[HSE06] α-Al2O3 (R-3c), Rh on Al's site, charge +1, spin 1/2, about C1 symmetry, nucleus: O with 3 Al at 1.86 to 2.01 Å and 1 Rh at 1.95 Å, 1.95 Å from the atom with the most spin: Fermi contact hyperfine coupling a_iso of ¹⁷O = -6.72 MHz, A_dip(¹⁷O) (A∥ = A_iso + 2A_dip) = -11.0 MHz, eQV_zz/h at the ¹⁷O nucleus = -4.95 MHz, electric field gradient asymmetry parameter = 0.39, net unpaired spin inside the atomic Voronoi polyhedron = 0.055 electrons, l = 0 projected spin population in the atom's PAW sphere = 0.001 electrons
[DD-PBE0 on HSE06 geometries] orthorhombic hafnia (Pca2_1), La_Hf-H_i complex, charge +1, spin 1/2, about C1 symmetry, nucleus: O with 3 Hf at 2.03 to 2.15 Å, 4.54 Å from the atom with the most spin (remark: a lower, rearranged state exists; the electron may be partly the host's own): Fermi contact hyperfine coupling a_iso of ¹⁷O = -3.03 MHz, A_dip(¹⁷O) (A∥ = A_iso + 2A_dip) = -3.91 MHz, eQV_zz/h at the ¹⁷O nucleus = 1.48 MHz, net unpaired spin inside the atomic Voronoi polyhedron = 0.022 electrons
[r²SCAN on HSE06 geometries] ordered Hf0.5Zr0.5O2 (Pc), Al_Hf-N_O complex, polar orthorhombic phase, Hf and Zr in alternate (001) planes, charge +1, spin 1/2, on the O site with 2 Hf and 1 Zr at a mean 2.11 Å, about C1 symmetry, nucleus: O with 2 Zr at 2.03 to 2.15 Å and 1 Hf at 2.09 Å, 2.61 Å from the atom with the most spin (remark: in a test radical the isotropic part was over 25% off the all-electron value): Fermi contact hyperfine coupling a_iso of ¹⁷O = -11.1 MHz, A_dip(¹⁷O) (A∥ = A_iso + 2A_dip) = -5.60 MHz
[r²SCAN on HSE06 geometries] m-zirconium dioxide, Hf_Zr-Ti_Zr complex, charge -2, spin 1, about C1 symmetry, nucleus: O with 3 Zr at 2.11 to 2.20 Å and 1 Ti at 2.26 Å, 2.26 Å from the atom with the most spin (remark: in a test radical the isotropic part was over 25% off the all-electron value): Fermi contact hyperfine coupling a_iso of ¹⁷O = 0.10 MHz, A_dip(¹⁷O) (A∥ = A_iso + 2A_dip) = -1.02 MHz